BeHg4Te5 (I-4) | PET-OMAD-S+D3(BJ) (machine-learned potential) | ΔH_f -0.09 eV atom⁻¹